Computed values

crystal, space group, case, functional, remark, result
C15 Al2Y, -, r2SCAN structure, r2SCAN + Boltzmann transport with a constant mean free path, this method missed its lab check, weak-field ordinary Hall coefficient at 295 K 2.22 ×10⁻¹⁰ m³/C
NbRu, P4/mmm, r2SCAN structure, r2SCAN + SOC + Boltzmann transport with a constant relaxation time, the same calculation in r2SCAN missed its lab check on Hall coefficients for a constant mean free path; the lattice has imaginary phonons at 295 K in one or more functionals; the mean Hall coefficient's sign depends on the scattering that is assumed, "low-field Hall coefficient R0 for H ∥ a at T = 295 K 0.380 ×10⁻¹⁰ m³/C; normal Hall coefficient at 295 K in a weak magnetic field parallel to c (negative for n-type conduction) 0.729 ×10⁻¹⁰ m³/C; low-field ordinary Hall constant at 295 K, averaged over field directions (positive if hole-like) 0.496 ×10⁻¹⁰ m³/C"
Re7B3, P6_3mc, r2SCAN structure, LAK + Boltzmann transport with a constant relaxation time, the same calculation in r2SCAN missed its lab check on Hall coefficients for a constant mean free path; a component's sign depends on the scattering that is assumed, "low-field Hall coefficient R0 for H ∥ a at T = 295 K -0.730 ×10⁻¹⁰ m³/C; normal Hall coefficient at 295 K in a weak magnetic field parallel to c (negative for n-type conduction) -4.08 ×10⁻¹⁰ m³/C; low-field ordinary Hall constant at 295 K, averaged over field directions (positive if hole-like) -1.84 ×10⁻¹⁰ m³/C"
A15 Mo3Ir, -, r2SCAN structure, PBEsol + Boltzmann transport with a constant mean free path, the same calculation in r2SCAN missed its lab check; the lattice has imaginary phonons at 295 K in one or more functionals; the mean Hall coefficient's sign depends on the scattering that is assumed, weak-field ordinary Hall coefficient at 295 K 0.633 ×10⁻¹⁰ m³/C
ZrNiP2, P4/nmm, r2SCAN structure, r2SCAN + Boltzmann transport with a constant relaxation time, this method missed its lab check on Hall coefficients for a constant mean free path; a component's sign depends on the scattering that is assumed; so anisotropic that a polycrystal's value can lie far from the mean, "low-field Hall coefficient R0 for H ∥ a at T = 295 K -3.55 ×10⁻¹⁰ m³/C; normal Hall coefficient at 295 K in a weak magnetic field parallel to c (negative for n-type conduction) -3.58 ×10⁻¹⁰ m³/C; low-field ordinary Hall constant at 295 K, averaged over field directions (positive if hole-like) -3.56 ×10⁻¹⁰ m³/C"
YPt2In, P6_3/mmc, r2SCAN structure, r2SCAN + Boltzmann transport with a constant mean free path, this method missed its lab check; the mean Hall coefficient's sign depends on the scattering that is assumed, "low-field Hall coefficient R0 for H ∥ a at T = 295 K -2.04 ×10⁻¹⁰ m³/C; normal Hall coefficient at 295 K in a weak magnetic field parallel to c (negative for n-type conduction) -0.652 ×10⁻¹⁰ m³/C; low-field ordinary Hall constant at 295 K, averaged over field directions (positive if hole-like) -1.58 ×10⁻¹⁰ m³/C"
Hf2Au, I4/mmm, r2SCAN structure, HSE06 + Boltzmann transport with a constant mean free path, the same calculation in r2SCAN missed its lab check, "low-field Hall coefficient R0 for H ∥ a at T = 295 K 8.23 ×10⁻¹⁰ m³/C; normal Hall coefficient at 295 K in a weak magnetic field parallel to c (negative for n-type conduction) 2.46 ×10⁻¹⁰ m³/C; low-field ordinary Hall constant at 295 K, averaged over field directions (positive if hole-like) 6.31 ×10⁻¹⁰ m³/C"
η-AuSn4, Ccce, "r2SCAN structure, axes c < a < b", PBEsol + Boltzmann transport with a constant mean free path, the same calculation in r2SCAN missed its lab check, "low-field Hall coefficient R0 for H ∥ a at T = 295 K 1.88 ×10⁻¹⁰ m³/C; low-field ordinary Hall constant at 295 K for a field applied along the b direction (positive if hole-like) 0.610 ×10⁻¹⁰ m³/C; normal Hall coefficient at 295 K in a weak magnetic field parallel to c (negative for n-type conduction) -1.08 ×10⁻¹⁰ m³/C; low-field ordinary Hall constant at 295 K, averaged over field directions (positive if hole-like) 0.469 ×10⁻¹⁰ m³/C"
La2Zn5Pb, Cmcm, "r2SCAN structure, axes a < c < b", PBEsol + Boltzmann transport with a constant relaxation time, the same calculation in r2SCAN missed its lab check on Hall coefficients for a constant mean free path; a component's sign depends on the scattering that is assumed; so anisotropic that a polycrystal's value can lie far from the mean, "low-field Hall coefficient R0 for H ∥ a at T = 295 K -6.35 ×10⁻¹⁰ m³/C; low-field ordinary Hall constant at 295 K for a field applied along the b direction (positive if hole-like) -0.237 ×10⁻¹⁰ m³/C; normal Hall coefficient at 295 K in a weak magnetic field parallel to c (negative for n-type conduction) 5.66 ×10⁻¹⁰ m³/C; low-field ordinary Hall constant at 295 K, averaged over field directions (positive if hole-like) -0.309 ×10⁻¹⁰ m³/C"
La4Rh3, I-43d, r2SCAN structure, LAK + Boltzmann transport with a constant relaxation time, the same calculation in r2SCAN missed its lab check on Hall coefficients for a constant mean free path, weak-field ordinary Hall coefficient at 295 K -1.66 ×10⁻¹⁰ m³/C
SrSn3, R-3m, r2SCAN structure, HSE06 + Boltzmann transport with a constant relaxation time, the same calculation in r2SCAN missed its lab check on Hall coefficients for a constant mean free path, "low-field Hall coefficient R0 for H ∥ a at T = 295 K 7.57 ×10⁻¹⁰ m³/C; normal Hall coefficient at 295 K in a weak magnetic field parallel to c (negative for n-type conduction) 7.29 ×10⁻¹⁰ m³/C; low-field ordinary Hall constant at 295 K, averaged over field directions (positive if hole-like) 7.48 ×10⁻¹⁰ m³/C"
CuS2, Pa-3, r2SCAN structure, LAK + Boltzmann transport with a constant mean free path, the same calculation in r2SCAN missed its lab check, weak-field ordinary Hall coefficient at 295 K 1.96 ×10⁻¹⁰ m³/C
Lu2Au2In, P4/mbm, r2SCAN structure, r2SCAN + Boltzmann transport with a constant relaxation time, this method missed its lab check on Hall coefficients for a constant mean free path; so anisotropic that a polycrystal's value can lie far from the mean, "low-field Hall coefficient R0 for H ∥ a at T = 295 K 0.976 ×10⁻¹⁰ m³/C; normal Hall coefficient at 295 K in a weak magnetic field parallel to c (negative for n-type conduction) -1.42 ×10⁻¹⁰ m³/C; low-field ordinary Hall constant at 295 K, averaged over field directions (positive if hole-like) 0.178 ×10⁻¹⁰ m³/C"
YPtAs, P6_3/mmc, r2SCAN structure, r2SCAN + Boltzmann transport with a constant relaxation time, this method missed its lab check on Hall coefficients for a constant mean free path; so anisotropic that a polycrystal's value can lie far from the mean, "low-field Hall coefficient R0 for H ∥ a at T = 295 K -3.18 ×10⁻¹⁰ m³/C; normal Hall coefficient at 295 K in a weak magnetic field parallel to c (negative for n-type conduction) 28.7 ×10⁻¹⁰ m³/C; low-field ordinary Hall constant at 295 K, averaged over field directions (positive if hole-like) 7.44 ×10⁻¹⁰ m³/C"
BaPd5, P6/mmm, r2SCAN structure, r2SCAN + Boltzmann transport with a constant relaxation time, this method missed its lab check on Hall coefficients for a constant mean free path; a component's sign depends on the scattering that is assumed, "low-field Hall coefficient R0 for H ∥ a at T = 295 K -0.972 ×10⁻¹⁰ m³/C; normal Hall coefficient at 295 K in a weak magnetic field parallel to c (negative for n-type conduction) 1.83 ×10⁻¹⁰ m³/C; low-field ordinary Hall constant at 295 K, averaged over field directions (positive if hole-like) -0.037 ×10⁻¹⁰ m³/C"
La3HfSb5, P6_3/mcm, r2SCAN structure, r2SCAN + SOC + Boltzmann transport with a constant relaxation time, "the same calculation in r2SCAN missed its lab check on Hall coefficients for a constant mean free path; without dispersion, so weakly bound layers or chains may lie too far apart; may not be converged; so anisotropic that a polycrystal's value can lie far from the mean", "low-field Hall coefficient R0 for H ∥ a at T = 295 K 7.29 ×10⁻¹⁰ m³/C; normal Hall coefficient at 295 K in a weak magnetic field parallel to c (negative for n-type conduction) 24.1 ×10⁻¹⁰ m³/C; low-field ordinary Hall constant at 295 K, averaged over field directions (positive if hole-like) 12.9 ×10⁻¹⁰ m³/C"